Simulation summary

r2SCAN + Landauer transport predicts that the F-doped Σ11(332)[1-10] symmetric tilt grain boundary in bcc Mo (at interstitial sites, 1.07 atoms nm⁻² of solute) (remark: this method missed its lab check on pure metals' clean boundaries; may not be converged) has an additional specific resistance due to the solute of 0.017 fΩ m², an AR of 0.931 fΩ m², a R̄ of 52.8 % and a ballistic Landauer conductance per unit area of 0.5677 ×10¹⁵ S/m².